Simulation summary

TASK gives As_Ga near the HfO2/GaAs(110) interface (1.1 Å from interface 2 toward the GaAs bulk, bottom (110) GaAs/HfO2 boundary, bonds to 3 As + 1 O) (remark: one site in one model; includes a wider rearrangement of the stack; the defect moves or rebonds away from this site; not converged with the cell's size; the same calculation in HSE06 missed its lab check) an effective correlation energy U (charge -1) of -0.54 eV, an effective correlation energy U (charge -2) of 0.97 eV and an effective correlation energy U (charge -3) of -0.07 eV. HSE06 predicts that an adatom of Re on free-standing monolayer 2H-WSe2 (remark: the same atoms are lower as another defect; such sites, shapes and spins missed their lab check) has a net spin moment (charge +1) of 0.0 μB, a distance from the Re atom to its nearest neighbour, W (charge +1) of 2.30 Å, a Bader charge of the Re atom (charge +1) of 0.24 e, a net spin moment (charge 0) of 1 μB, a distance from the Re atom to its nearest neighbour, W (charge 0) of 2.26 Å and a Bader charge of the Re atom (charge 0) of 0.24 e. rev-vdW-DF2 predicts that NH* → H* + N* on Si/Ti-terminated Ti5Si3(0001) (remark: not checked against measurements; the program warned about an electronic state; an adsorbed atom has sunk below the surface) has a reaction energy (each species adsorbed separately) of -2.80 eV. rev-vdW-DF2//r2SCAN+rVV10 predicts that the etch step (*O)2SiF2 + HCl(g) + NH3(g) → (*O)SiClF2 + *OH + NH3(g) (HCl breaking the Si-O back bond, with NH3 as the proton's relay; once the site has reacted with 1 HF) on OH-terminated SiO2(101) (α-cristobalite, single silanols, 4.9 OH nm⁻²) (1.63 nm² slab model) (remark: r2SCAN+rVV10 missed its lab check on barriers; a higher saddle may lie on the way; the saddle covers only a later part of the step) has a transition-state energy (relative to the separated reactants) of -0.51 eV. HSE06 gives a substitutional silicon impurity at the lanthanum site next to a substitutional germanium impurity at the lanthanum site (SiLa–GeLa) in A-La2O3 (charge -1, spin 1/2, about C1 symmetry, nucleus: La with 7 O at 2.36 to 2.80 Å, 3.41 Å from the atom with the most spin) (remark: this charge is never the stable one) a net spin on the atom (in its Voronoi cell) of 0.028 electrons, a net p spin on the atom (in its PAW sphere) of 0.001 electrons, a net d spin on the atom (in its PAW sphere) of 0.010 electrons and a net f spin on the atom (in its PAW sphere) of 0.004 electrons. r2SCAN+rVV10 predicts that the reaction Si-O + H2O → Si-OH + H-O of one molecule with one Si-O bond in vitreous TiSi2O6 (for cleavage of one 1.64 Å bond chosen for its low final-state energy, with attack on Si bound to 4 O and the leaving O bridging 1 Si and 1 Ti at 140°) (remark: a learned potential made the glass; other bonds change too) has a zero-point correction to the energy of the molecule beside the bond before it reacts (relative to the free gas and the empty glass) of 0.13 eV. HSE06 predicts that fluorine in an interstitial position next to a substitutional titanium impurity at the zirconium site (F_i–Ti_Zr) in monoclinic ZrO2 in #14 (ground-state structure at each charge state q) (remark: the supercell may bias an open shell's anisotropy; not checked against measurements) has a transition level above the valence band top at a hydrostatic volume change of -1.5% (-1/-2) of 3.988 eV, a transition level above the valence band top at a hydrostatic volume change of +1.5% (-1/-2) of 3.879 eV, a transition level above the valence band top at -2% biaxial strain in the (001) plane (-1/-2) of 4.141 eV, a transition level above the valence band top at +2% biaxial strain in the (001) plane (-1/-2) of 3.770 eV, a transition level above the valence band top at -1% strain under uniaxial stress along [100] (-1/-2) of 3.980 eV and a transition level above the valence band top at +1% strain under uniaxial stress along [100] (-1/-2) of 3.863 eV. r2SCAN with HSE06 band edges gives Fe on Al's site in YAG (Y3Al5O12) in Ia-3d (on the 24d site with 4 O neighbours at a mean 1.77 Å) (remark: a charge may not be stable; the carriers may be the host's own; this method missed its lab check) a lowest stable charge of -2 e. DD-PBE0 on HSE06 geometries predicts that hydrogen in an interstitial position next to a substitutional zirconium impurity at the aluminum site (H_i–Zr_Al) in corundum (Al2O3) (charge +1, spin 1/2, about C1 symmetry, nucleus: H with 1 O at 1.59 Å and 1 Zr at 1.93 Å, part of the defect and with the most spin) (remark: this charge is never the stable one) has an isotropic ¹H hyperfine coupling a of 1062 MHz, an axial ¹H hyperfine coupling b (A∥ = a + 2b) of 12.8 MHz and a net spin on the atom (in its Voronoi cell) of 0.548 electrons. RPBE//rev-vdW-DF2 predicts that AlCp adsorbed on Al-terminated D023-ZrAl3(110) (remark: the same calculation in rev-vdW-DF2 missed its lab check) has a formation energy (against AlCp(g)) of -1.19 eV and a formation energy (against Al(s), CH4(g) and H2(g)) of 6.04 eV. HSE06 gives a substitutional osmium impurity at the hafnium site (OsHf) in baddeleyite-type HfO2 (charge -1, spin 1/2, about C1 symmetry, nucleus: Os with 6 O at 2.01 to 2.21 Å, part of the defect and with the most spin) a net spin on the atom (in its Voronoi cell) of 0.820 electrons, a net s spin on the atom (in its PAW sphere) of 0.047 electrons, a net p spin on the atom (in its PAW sphere) of 0.006 electrons, a net d spin on the atom (in its PAW sphere) of 0.797 electrons and a net f spin on the atom (in its PAW sphere) of -0.003 electrons. PBEsol predicts that copper at the Σ11 (113)[1-10] symmetric tilt boundary of body-centered cubic Mo (1 solute atom per 0.99 nm²) (remark: the same calculation in r2SCAN missed its lab check) has a segregation energy from a substitutional site in bulk Mo (negative if bound) (most stable site) of -0.95 eV. r2SCAN-D4/SMD//B3LYP-D4 predicts that Si–Si bond scission by HF2⁻ in water for the silicon model cluster SiF3–SiH(SiH3)2 (3 added explicit waters, c(etchant) = 1 mol/L, along the associative path) (remark: this method missed its lab check; in ωB97M-V/SMD it lies below a neighboring minimum, so is no barrier from that side) has a Gibbs energy of the first transition state relative to the separated reactants (Si-F forms and H transfer, 25 °C) of 20.6 kJ/mol. ωB97X-D3(BJ) predicts that gaseous Pt(CO)3(NMe3)⁺ (doublet, cation of: tricarbonyl(trimethylamine)platinum) has a largest C-Pt-N angle of 155 degrees. CCSD(T)//ωB97X-D3(BJ) predicts that the gas-phase dissociation YCl2(NMe2) → YCl2 + NMe2 (remark: not checked against measurements) has a bond dissociation energy at 0 K of 3.88 eV. RPBE//rev-vdW-DF2 predicts that the surface reaction AlH2* + NiCl2* ⟶ AlH2Cl* + NiCl* on the Al-terminated NiAl(100) slab has an activation barrier from the separately adsorbed reactants of 0.54 eV.